Simulation summary

Crystal & Space group & System & Theory & Result \\
\hline
MoC & - & (11-20) thin film, about 7 Å thick, with Ge for the outermost C & DFT (PBEsol) & nearest-neighbor distance averaged over all atoms 2.250 Å; thickness between the outermost atoms 7.251 Å; substituent–host NN distance in the slab 2.677 Å \\
orthorhombic CaCl2 & Pnnm & (010) surface, 13.0 Å film & DFT (r2SCAN) & nearest-neighbor distance averaged over all atoms 2.707 Å; geometric slab thickness excluding atomic radii 12.09 Å; minimum nearest-neighbour distance 2.657 Å \\